gaseous GeF(dmamp), name: (1-dimethylamino-2-methyl-2-propoxo)fluorogermanium | r²SCAN-D4//ωB97X-D3(BJ) (remark: not checked against measurements; the ion is at best metastable; a dipole-bound anion wouldn't show in this basis) | AEA (anion rearranges): -0.06 eV